Q: What does DFT-PBEsol give for Sr4Sb2N [I4/mmm, no. 139]?
A: The elastic constant C33 is 78.78 GPa, the elastic constant C44 is 15.88 GPa, the Poisson's ratio (Hill average) is 0.282, the longitudinal speed of sound in a polycrystal is 3.846 km/s, the transverse speed of sound in a polycrystal is 2.117 km/s and the elastic Debye temperature is 225.3 K.

Q: What does DFT-PBEsol give for SrRhGa [P4/nmm, no. 129]?
A: The elastic constant C33 is 40.99 GPa, the elastic constant C44 is 23.52 GPa, the Poisson's ratio (Hill average) is 0.219, the longitudinal speed of sound in a polycrystal is 3.576 km/s, the transverse speed of sound in a polycrystal is 2.145 km/s and the elastic Debye temperature is 247.7 K.

Q: What does DFT-PBEsol give for CsKMg2As2 [P4mm, no. 99]?
A: The elastic constant C33 is 23.62 GPa, the elastic constant C44 is 9.59 GPa, the Poisson's ratio (Hill average) is 0.220, the longitudinal speed of sound in a polycrystal is 3.418 km/s, the transverse speed of sound in a polycrystal is 2.047 km/s and the elastic Debye temperature is 220.2 K.

Task: estimate the DFT-PBEsol result for Pt2CuGa [P4/mmm, no. 123].
Answer: elastic constant C33 276.2 GPa, elastic constant C44 89.19 GPa, Poisson's ratio (Hill average) 0.335, longitudinal speed of sound in a polycrystal 4.570 km/s, transverse speed of sound in a polycrystal 2.275 km/s and elastic Debye temperature 316.9 K

Task: estimate the DFT (r2SCAN) result for CoPt3Se6 [R-3, no. 148].
Answer: elastic constant C33 65.68 GPa, elastic constant C44 12.76 GPa, Poisson's ratio (Hill average) 0.349, longitudinal speed of sound in a polycrystal 3.273 km/s, transverse speed of sound in a polycrystal 1.575 km/s and elastic Debye temperature 193.2 K

Task: estimate the DFT-PBEsol result for CoCuSn4 [P4/mmm].
Answer: elastic constant C33 142.5 GPa, elastic constant C44 32.82 GPa, Poisson's ratio (Hill average) 0.326, longitudinal speed of sound in a polycrystal 4.080 km/s, transverse speed of sound in a polycrystal 2.072 km/s and elastic Debye temperature 253.7 K

Task: estimate the DFT-PBEsol result for Co4CuAl5 [P4/mmm, no. 123].
Answer: elastic constant C33 261.3 GPa, elastic constant C44 141.8 GPa, Poisson's ratio (Hill average) 0.241, longitudinal speed of sound in a polycrystal 7.241 km/s, transverse speed of sound in a polycrystal 4.228 km/s and elastic Debye temperature 617.5 K

Q: What does DFT-PBEsol give for ZrTi4 [I4/m, no. 87]?
A: The elastic constant C33 is 132.4 GPa, the elastic constant C44 is 59.34 GPa, the Poisson's ratio (Hill average) is 0.347, the longitudinal speed of sound in a polycrystal is 5.473 km/s, the transverse speed of sound in a polycrystal is 2.646 km/s and the elastic Debye temperature is 339.3 K.

Q: What does DFT-PBEsol give for SrAu6Si [R-3m, no. 166]?
A: The elastic constant C33 is 124.2 GPa, the elastic constant C44 is 0.63 GPa and the Poisson's ratio (Hill average) is 0.448.

Q: What does DFT-PBEsol give for Sc2ZrN2 [R-3m, no. 166]?
A: The elastic constant C33 is 253.8 GPa, the elastic constant C44 is 10.50 GPa and the Poisson's ratio (Hill average) is 0.345.

Q: What does DFT-PBEsol give for MgZr6Bi2 [P-62m, no. 189]?
A: The elastic constant C33 is 118.7 GPa, the elastic constant C44 is 59.17 GPa, the Poisson's ratio (Hill average) is 0.311, the longitudinal speed of sound in a polycrystal is 4.464 km/s, the transverse speed of sound in a polycrystal is 2.338 km/s and the elastic Debye temperature is 274.6 K.

Task: estimate the hybrid DFT (HSE06) result for CaYSe2 [P4/mmm, no. 123].
Answer: elastic constant C33 161.5 GPa, elastic constant C44 30.97 GPa and Poisson's ratio (Hill average) 0.238

Task: estimate the optB88-vdW result for Ba2RhAgN [P4/mmm, no. 123].
Answer: elastic constant C33 229.0 GPa, elastic constant C44 18.38 GPa, Poisson's ratio (Hill average) 0.289, longitudinal speed of sound in a polycrystal 3.912 km/s, transverse speed of sound in a polycrystal 2.130 km/s and elastic Debye temperature 238.3 K

Q: What does DFT-PBEsol give for ScZr3Cu4 [P4/mmm]?
A: The elastic constant C33 is 146.8 GPa, the elastic constant C44 is 48.69 GPa, the Poisson's ratio (Hill average) is 0.379, the longitudinal speed of sound in a polycrystal is 4.778 km/s, the transverse speed of sound in a polycrystal is 2.110 km/s and the elastic Debye temperature is 277.4 K.

Task: estimate the rVV10 result for Cu2CrS4 [P-42m, no. 111].
Answer: elastic constant C33 36.58 GPa, elastic constant C44 6.57 GPa and Poisson's ratio (Hill average) 0.287

Task: estimate the DFT-PBEsol result for Pt4PdCu7 [P-3m1, no. 164].
Answer: elastic constant C33 339.0 GPa, elastic constant C44 61.42 GPa and Poisson's ratio (Hill average) 0.329